Calculated properties

A C atom (bonded to 3 H and C) of intact adsorbed EtOH on amorphous Si3N4 terminated with 4.3 F and 4.3 NH per nm² (coverage 0.86 per nm²) was studied in r2SCAN on r2SCAN+rVV10 geometries (remark: one small patch, and a learned potential made the glass; the surface is metastable, as it has a lower form), where its Bader atomic charge q(C) in the electronic ground state equals 0.09 e, its net Bader charge of the core-ionized carbon atom, core-hole charge included equals -1.09 e and its gain in QTAIM electron population of the adsorbate due to the core hole (exaggerates the charge transfer) equals 0.10.